Calculated properties

Crystal, Case, Method, Remark, a_iso(¹¹⁵In) [MHz], Principal ¹¹⁵In hyperfine coupling constant of least magnitude [MHz], Second-strongest principal hyperfine coupling to the indium-115 nucleus [MHz], Largest-magnitude principal value of the ¹¹⁵In hyperfine tensor [MHz]
a-InGaZnO4 at a low density of 5.24 g/cm³, "In atom (neighbours O at 2.06, 2.10, 2.13, 2.18 and 2.29 Å; H at 2.18 Å; nearest metal Zn at 3.16 Å; 2.18 Å from the defect) at interstitial H (charge 0; as H on metal; nearest metals Zn at 1.7 Å, In at 2.2 Å, Zn at 2.5 Å, Ga at 2.8 Å and In at 3.1 Å)", r²SCAN, a learned potential made the glass; the structure isn't a minimum in HSE06; this method's Ga and In couplings were 30 to 70% too small in two measured radicals; the isotropic part lacks core polarization; this form is never the stable one in HSE06, -110, -93.0, -116, -119